Neutral H in an interstitial position in Hf2Ti3C2N3 (No. 166) (40 atoms per supercell, pure elements as reference) was studied in DFT-r2SCAN, where its formation energy equals 1.64 eV.

Within DFT (LDA), a neutral missing S atom (site 3 of 3) in SnZrS3Se (No. 8) (36 atoms per supercell, pure elements as reference) (remark: doubtful: it includes the strain energy of another functional's geometry) is found to have a formation energy of 0.87 eV.

A neutral Sn-on-S antisite (site 1 of 5) in Mo3SnS5Se3 (P3m1) (36-atom cell, from the pure elements) was studied in r²SCAN+D3(BJ), where its formation energy equals 3.10 eV.

Within DFT-r2SCAN, a neutral N vacancy (site 2 of 3) in Ta3W2N5 (P-6m2) (40-atom cell, from the pure elements) is found to have a formation energy of 1.88 eV.

Within MACE-MPA-0+D3(BJ) (machine-learned potential), a neutral N self-interstitial in BaCeN2 (barium cerium nitride) (No. 194) (32 atoms per supercell, pure elements as reference) is found to have a formation energy of 0.31 eV.

Within DFT-HSE06, a neutral Te vacancy (site 2 of 6) in Mg2Zn5STe6 (R3m) (42-atom cell, from the pure elements) (remark: doubtful: it includes the strain energy of another functional's geometry) is found to have a formation energy of 3.00 eV.

A neutral S-on-Hf antisite in HfNbPtS6 (P3m1) (36-atom cell, from the pure elements) was studied in rVV10, where its formation energy equals 6.22 eV.

Within BEEF-vdW, a neutral Pd-on-Mg antisite in Mg-Pd-Ga compound MgPd2Ga (No. 225) (32 atoms per supercell, pure elements as reference) is found to have a formation energy of 0.81 eV.

Within DFT-r2SCAN, a neutral missing Te atom (site 4 of 6) in Cd4HgZnTe6 (cadmium mercury zinc telluride) (No. 8) (36 atoms per supercell, pure elements as reference) is found to have a formation energy of 1.98 eV.

Within DFT-r2SCAN, a neutral Sc vacancy (11-fold site) in Sc4RhNi2 (R-3m) (28-atom cell, from the pure elements) is found to have a formation energy of 1.84 eV.

Within DFT-r2SCAN, a neutral missing N atom (site 2 of 7) in Y2Sc4InN7 (yttrium scandium indium nitride) (No. 44) (28 atoms per supercell, pure elements as reference) is found to have a formation energy of 2.72 eV.

Within DFT-r2SCAN, a neutral missing Nb atom (site 5 of 6) in Nb3Se5 (niobium selenide) (No. 1) (Nb-rich limit, 48-atom supercell) is found to have a formation energy of 3.82 eV.

A neutral missing Si atom (site 6 of 13) in ordered Sn0.1875Si0.8125 (No. 8) (Si-rich limit, 48-atom supercell) was studied in DFT-PBEsol, where its formation energy equals 0.97 eV.

A neutral missing Y atom in La-Y-Ru-Zn compound LaYRu2Zn (No. 44) (30 atoms per supercell, pure elements as reference) was studied in DFT-PBEsol, where its formation energy equals 3.33 eV.

A neutral missing Si atom (next to 1 Co, 3 Ni and 6 Si) in Ti2CoNi2Si10 (titanium cobalt nickel silicide) (No. 166) (45 atoms per supercell, pure elements as reference) was studied in MACE-MPA-0 (machine-learned potential), where its formation energy equals 1.29 eV.

Within DFT-r2SCAN, neutral H in an interstitial position in Ba-Ca-Mg compound Ba4Ca3Mg (No. 123) (32 atoms per supercell, pure elements as reference) (remark: doubtful: it relaxed to a cell whose proportions differ from the given one's by over 8%) is found to have a formation energy of -0.67 eV.